Calculated properties

r²SCAN+rVV10 predicts that the (111) surface plane of tetragonal Cd₁₄TiTe₁₆ (P4̄2m) has a surface energy γ of 0.38 J m⁻².

r²SCAN+rVV10 gives tetragonal Cu₂BeSiTe₄ (I4̄) a mass per unit volume of 5.66 g cm⁻³, a decomposition energy ΔEd (compound minus competing phases) of 7 meV/atom and an atomisation energy per atom of 3.55 eV/atom.

derived from HSE06, and from the study of doping limits (r²SCAN, against HSE06's band edges) predicts that Tl2ZrO3 (Pnma) has a width of the Fermi-level window between the doping limits of 1.64 eV.

r²SCAN+rVV10 predicts that Si7C7H (P-3m1) has a computed offset of the lowest direct gap above the band gap Eg in a free-standing single layer of 0.52 eV, an IP of the freestanding monolayer of 3.02 eV, a work function difference ΔΦ between the two faces of a free-standing layer of 0.00 eV, a computed band gap increase from bulk to freestanding monolayer of 0.00 eV and a net magnetic moment per unit area of a freestanding monolayer of 0 μB per nm².

r²SCAN gives Sc2As (P4/nmm) a bulk modulus K of 89 GPa.

HSE06 predicts that monoclinic Sr₂CoTaO₆ (Cm) has a computed energy band gap of 2.96 eV.

an optimally tuned hybrid with spin-orbit coupling predicts that orthorhombic InGeSiAs (I2₁2₁2₁) has a computed energy band gap of 0.79 eV.

r²SCAN+rVV10 gives CsAlTiO4 (Pna21) a net magnetization of 0.00 μ_B/atom.

r²SCAN predicts that AgZn3AlTeS4 (P1) has a mass per unit volume of 4.45 g cm⁻³, a decomposition energy ΔEd (compound minus competing phases) of 59 meV/atom and an atomisation energy per atom of 3.31 eV/atom.

r²SCAN predicts that monoclinic Mg₄Ta₆Mo₆InGeC₉ (C2/m) has an E_form of -0.38 eV/atom.

r²SCAN+rVV10 predicts that Ni2CrTh4N7 (Immm) has a bulk modulus K of 209 GPa.

G0W0@r²SCAN gives tetragonal NaSiBO₄ (I4̄) a computed Eg (G0W0) of 9.67 eV.

r²SCAN+rVV10 predicts that cubic ordered In₀.₂₅Ga₀.₇₅Sb (P4̄3m) has an elongation of the equilibrium crystal habit of 1, a flatness of the equilibrium crystal habit of 1, an average surface energy of the equilibrium crystal shape of 0.64 J m⁻², a nanoparticle formation energy (size 5 nm) of -0.035 eV/atom and an equilibrium crystal shape (ECS) sphericity Ψ of 0.92.

r²SCAN+rVV10 gives hexagonal NiPdTe₃ (P6₃mc) an average volume per atom of 22.0 Å³ per atom.

r²SCAN gives LiMgHf2B6 (R3m) a net magnetization of 0.00 μ_B/atom.

PBEsol predicts that trigonal CsYHf₂Zr₂N₆ (P3̄m1) has a bulk modulus K of 170 GPa.

r²SCAN gives hexagonal Ti₄GaGe (P6̄m2) a mass per unit volume of 5.86 g cm⁻³, a decomposition energy ΔEd (compound minus competing phases) of 27 meV/atom, an atomisation energy per atom of 4.78 eV/atom and an electronic density of states at the Fermi level N(EF) of 0.63 per eV per atom.

r²SCAN predicts that LaRhPO (P4/nmm) has an E_form of -2.27 eV/atom.

r²SCAN gives BaMg3GeN4 (P-1) an average volume per atom of 13.6 Å³ per atom.

r²SCAN+rVV10 predicts that monoclinic Bi₂MoO₅Cl₂ (C2/m) has a computed energy band gap of 2.45 eV.

r²SCAN+rVV10 gives orthorhombic CsZr₆Nb₆Ge₁₂Sb₈Te₄ (Fmmm) a computed energy band gap of 0.00 eV.

r²SCAN predicts that tetragonal Zn₅Re₂N₈ (I4̄m2) has a mass per unit volume of 7.06 g cm⁻³, a decomposition energy ΔEd (compound minus competing phases) of 26 meV/atom and an atomisation energy per atom of 4.17 eV/atom.

HSE06 gives orthorhombic RbCu₂VSeS₃ (Ama2) a computed energy band gap of 2.01 eV.

r²SCAN+rVV10 predicts that rhombohedral potassium bismuthate (R3̄) has a computed energy band gap of 1.79 eV. Measurements on KBiO3 (phase not stated) find a band gap of 2.04 eV.